First-principles data

According to ωB97M-V//ωB97X-D3(BJ), the gas-phase dissociation n-C5H12⁺ → CH3CH2CH2CH2CH2 + H⁺ (parent molecule: pentane) (remark: not checked against measurements) has a dissociation energy D_0 of 7.74 eV. At the ωB97M-V//ωB97X-D3(BJ) level, loss of neutral OH from Mg(OH)2⁻ to form Mg(OH)⁻ in the gas phase (remark: not checked against measurements) shows a dissociation energy D_0 of 3.71 eV. At the ωB97M-V//ωB97X-D3(BJ) level, the gas-phase dissociation SeMe(SiH3)⁺ → Se(SiH3)⁺ + CH3 (remark: not checked against measurements) shows a dissociation energy D_0 of 3.21 eV. At the ωB97M-V//ωB97X-D3(BJ) level, the gas-phase dissociation TiCpF2⁻ → TiCpF + F⁻ (remark: not checked against measurements; a ground state's spin is unsure) shows a dissociation energy D_0 of 3.37 eV. According to ωB97M-V//ωB97X-D3(BJ), the breakup of the free SiH3SiH⁻ ion into separated SiH and SiH3⁻ fragments (remark: not checked against measurements) has a dissociation energy D_0 of 2.75 eV. According to ωB97M-V//ωB97X-D3(BJ), the gas-phase dissociation Ru(acac)(CO)⁺ → Ru(CO)⁺ + acac (acac: acetylacetonato) (remark: not checked against measurements) has a dissociation energy D_0 of 4.10 eV. According to ωB97M-V//ωB97X-D3(BJ), the gas-phase dissociation AlMe3(NHMe2)⁺ → AlMe3 + HNMe2⁺ (remark: not checked against measurements) has a dissociation energy D_0 of 1.49 eV. According to ωB97M-V//ωB97X-D3(BJ), the gas-phase dissociation GaCpCl2⁺ (rearranged) → GaCpCl⁺ + Cl (remark: not checked against measurements) has a dissociation energy D_0 of 2.10 eV.